Simulation summary

According to vdW-DF2, a (1 1 0)-oriented surface of RbCrCl3 in #15 (12.0 Å film) (remark: not the ground state) has a largest spin moment on one atom of 3.834 μB.
According to r2SCAN+D3(BJ)-ATM, Cs2TlRuF6 in #225 has a largest spin moment on one atom of 0.712 μB.